DFT results

- Cu self-diffusion along the coincidence interface of Cu(111) with bcc Ta(110), 14:10 coincidence cell, rotation angle 10.2°, Ta strained by 3.1% and -2.7%: RPBE (remark: the same calculation in r2SCAN missed its lab check; an idealized interface) activation energy for Cu vacancy migration along [-101] 0.50 eV, activation energy for Cu vacancy migration along [1-21] 0.50 eV, Em of the Cu self-interstitial along [-101] 0.70 eV, Em of the Cu self-interstitial along [1-21] 0.70 eV
- Cu self-diffusion along the coincidence interface of Cu(001) with TiN(001), surface cell ratio 13:9, misorientation 33.7°, ε1 = 1.5% and ε2 = 1.5% in TiN: r²SCAN (remark: this method missed its lab check; an idealized interface) activation energy for Cu vacancy migration along [110] 0.47 eV, activation energy for Cu vacancy migration along [-110] 0.47 eV, Em of the Cu self-interstitial along [110] 0.66 eV, Em of the Cu self-interstitial along [-110] 0.66 eV
- Cu self-diffusion along the Σ11 (113)[1-10] symmetric tilt grain boundary in fcc Cu: r²SCAN (remark: this method missed its lab check) activation energy for Cu vacancy migration along [1-10] 0.27 eV, activation energy for Cu vacancy migration along [33-2] 0.74 eV, Em of the Cu self-interstitial along [1-10] 0.55 eV, Em of the Cu self-interstitial along [33-2] 0.55 eV
- Cu self-diffusion along the coincidence interface of Cu(111) with W(110), 10:8 coincidence cell, rotation angle 5.3°, W strained by -0.3% and -2.3%: RPBE (remark: the same calculation in r2SCAN missed its lab check; an idealized interface) activation energy for Cu vacancy migration along [-101] 0.73 eV, activation energy for Cu vacancy migration along [1-21] 0.61 eV, Em of the Cu self-interstitial along [-101] 0.43 eV, Em of the Cu self-interstitial along [1-21] 0.49 eV